Calculated properties

crystal  space group  case  functional  remark  result
face-centered cubic W  -  -  DFT-PBEsol  -  near-Fermi-level density of states (DOS, window half-width ≈ 0.2 eV) 1.251 states/eV per atom; ⟨vF⟩ 5.016 10⁵ m/s
Ge5Se2Te3  R-3m  at 2 GPa  DFT-HSE06  -  calculated energy band gap 0.33 eV
As1 H18 Na3 P2  P-3m1  -  PET-MAD-S 1.6 (machine-learned potential)  -  volume 9.1 Å3/atom
smithsonite (ZnCO3)  -  +0.5% (0001) biaxial strain  GLLB-SC  -  electron effective mass m* 0.70 mₑ
ordered In0.5Al0.5As0.5Sb0.5  R3m  -  revPBE+D3(BJ)  -  near-Fermi-level density of states (DOS, window half-width ≈ 0.2 eV) 0.432 states/eV per atom
Co1 F4 Ni1  Cmmm  +2.4% (001) biaxial strain  DFT-PBEsol  -  max. atomic spin moment ms 2.610 μ_B
As1 S1 Se2 Tl3  Cm  -1.6% uniaxial deformation along [001]  DFT (LDA)  -  volume 26.0 Å3/atom
Ni1 W1  P4/mmm  -1.2% (001) biaxial strain  DFT-PBEsol  -  lattice constant a 2.620 Å; cell length c 3.747 Å; calculated density 15.66 g/cm^3; avg. NN distance rNN 2.620 Å; shortest W–neighbor distance in the first coordination shell 2.620 Å; longest W bond length in the first coordination shell 2.635 Å
N8 Pb1 Si5  R-3m  +1.5% biaxial strain parallel to (0001), zero out-of-plane strain  GFN1-xTB (tight binding)  -  calculated energy band gap 1.42 eV
Cu2 In1 O4 Sc1  P2/m  +1% (001) biaxial strain  revPBE  doubtful  orientationally averaged effective hole mass (harmonic average) 4.325 mₑ
BiSb3Te6  Pm  -2% uniaxial strain along [010]  PBE+D3(BJ)  -  longest Sb bond length in the first coordination shell 3.198 Å; average strain perpendicular to the loading direction 0.640 %
Co1 Fe2 Mn1 Ni8  P4mm  -  PET-OMat-S (machine-learned potential)  -  bulk elastic modulus 171 GPa
Ba3 O9 Sn1 Ti2  P4/mmm  +2.4% biaxial strain parallel to (100), zero out-of-plane strain  DFT-PBE  -  E_strained − E_unstrained 15.48 meV/atom; direction-averaged in-plane stress σip (positive for tension) 7.509 GPa
ordered Hf0.25Zr0.5Ti0.25O2  Pm  +2.4% uniaxial deformation along [100]  PET-MAD-S 1.6 (machine-learned potential)  -  volume 19.9 Å3/atom
Pd1 Ru1 Si1  P-62m  -  DFT-PBEsol  -  near-Fermi-level density of states (DOS, window half-width ≈ 0.2 eV) 0.921 states/eV per atom; degree of spin polarisation around EF -7.05 %; max. atomic spin moment ms 0.180 μ_B
MgZn4O5  I-4  -  rigid-ion Morse (force field)  -  lowest optical-branch frequency at the BZ center (negative for an imaginary mode) 163.5 cm^-1